Crystal; Symmetry; Functional; V/N [Å³ per atom]
NaV₃(BO₃)₂(CO₃)₂; P-1, #2; r²SCAN; 9
Cs₂NaP₇; Cm, #8; r²SCAN; 30
ammonium chloride; P4/nmm, #129; GGA-PBE; 11
ZnSnN2; Pmc21; r²SCAN; 13